Rb2TaBr6 (Fm-3m), lattice parameters set to Cs2TaBr6 values by SCAN → density of states within about 0.2 eV of the Fermi level 1.144 states/eV per atom
Hf4N2AsS (P-6m2) by PBEsol → density of states within about 0.2 eV of the Fermi level 0.358 states/eV per atom
Nb3Al2 (P4/mbm), at p = 5 GPa by PBEsol → density of states within about 0.2 eV of the Fermi level 0.390 states/eV per atom
Co7Ag (P-6m2) by SOGGA → density of states within about 0.2 eV of the Fermi level 0.739 states/eV per atom, spin polarisation near the Fermi level -58.30 %, largest spin moment on one atom 1.652 μB
RuIrCo (P3m1), at p = 12 GPa by LDA → density of states within about 0.2 eV of the Fermi level 1.042 states/eV per atom, spin polarisation near the Fermi level 4.73 %, largest spin moment on one atom 1.315 μB
HfPd2NiGe2 (P-4m2), on the lattice of TiPd2NiGe2 by LDA → density of states within about 0.2 eV of the Fermi level 0.665 states/eV per atom
Zr3MnAl3Si2 (P-62m) by PBEsol+SOC → density of states within about 0.2 eV of the Fermi level 0.492 states/eV per atom
CdHgZnTe3 (I4mm), at p = 1 GPa by vdW-DF3-opt2 → density of states within about 0.2 eV of the Fermi level 0.494 states/eV per atom
LiTmNiSn (F-43m) by MS0 → density of states within about 0.2 eV of the Fermi level 2.161 states/eV per atom, mean Fermi velocity 0.450 10⁵ m/s, spin polarisation near the Fermi level -93.76 %, largest spin moment on one atom 1.693 μB
Cu3Pd3In2SnSb (Pm), (001) biaxial strain, ε = +1% by PBEsol → density of states within about 0.2 eV of the Fermi level 0.284 states/eV per atom, mean in-plane stress, positive in tension 1.835 GPa
Fe5Co2Pt (R3m), (0001) biaxial strain, ε = +1.5% by HSE06 → density of states within about 0.2 eV of the Fermi level 0.266 states/eV per atom, spin polarisation near the Fermi level -9.71 %, largest spin moment on one atom 3.382 μB, energy relative to the unstrained cell 6.107 meV/atom, mean in-plane stress, positive in tension 5.191 GPa
GeSiC (P-3m1), -1.2% biaxial strain in the (0001) plane by LDA → density of states within about 0.2 eV of the Fermi level 0.173 states/eV per atom